At the r2SCAN+rVV10 level, perovskite GdGaO3(110) on hexagonal MoS2(0001) shows an interfacial work of separation of 0.383 J/m2, a shortest distance across the interface of 2.89 Å and an interfacial dipole of 0.0523 eV.
At the r2SCAN level, an a-Al0.6P0.4O1.9/GaN stack (remark: a learned potential made the glass) shows a mass density of the insulator of 2.28 g/cm³ and an optical permittivity of the dielectric of 2.17.
At the r2SCAN+rVV10 with HSE06 band edges level, trigonal SnS2(0001) grown on orthorhombic Ag2GeS3(100) shows a hole barrier from the film into the substrate of -1.19 eV and an electron barrier from the substrate into the film of -0.527 eV.
According to r2SCAN+rVV10, R-3c Al2O3(0001) on R-3m Bi2Te2Se(0001) has an interfacial work of separation of 0.351 J/m2, a shortest distance across the interface of 2.99 Å and an interfacial dipole of 0.554 eV.
At the r2SCAN level, the Zr/CdSe(000-1) contact shows an areal energy density of the interface of -1.29 J/m2.
At the r2SCAN level, In3GaN4 (Pmn2_1, orthorhombic) shows an atomic volume of 14.4 Å³/atom.
According to r2SCAN+rVV10 with HSE06 band edges, cubic ZnS(110) grown on rhombohedral LaAlO3(10-14) has a hole barrier from the film into the substrate of 1.94 eV and an electron barrier from the substrate into the film of 0.103 eV.
According to r2SCAN+rVV10, the ZrS2/ZrSe2 vdW heterojunction has an E_b of 13.7 meV Å⁻², an interlayer spacing of 3.34 Å and an interfacial dipole of 0.0132 eV.
According to HSE06 + spin-orbit coupling, the CdSe–InP heterointerface (substrate: CdS0.5625Se0.4375(110)) (remark: this method failed a lab check: barrier for electrons) has an electron barrier from the first layer into the second layer of 0.145 eV.
According to HSE06 + spin-orbit coupling, the CdSe0.3125Te0.6875–InAs0.4375P0.375Sb0.1875 heterointerface (substrate: CdSe0.6875Te0.3125(110)) (remark: this method failed a lab check: barrier for electrons) has an electron barrier from the first layer into the second layer of -0.705 eV.
According to r2SCAN+rVV10 with HSE06 band edges, a film of rhombohedral Ti8C5(01-12) on rock-salt MgO(100), coincidence cell 2 (remark: this method failed a lab check: a barrier's change between two metals on one substrate) has a φ_Bn of 2.98 eV and a φ_Bp of 3.71 eV.
At the r2SCAN+rVV10 with HSE06 band edges level, P4/nmm SnO(001) on R-3m KPrO2(10-14) (remark: 4f levels left out) shows a hole barrier from the film into the substrate of 0.781 eV and an electron barrier from the substrate into the film of -4.00 eV.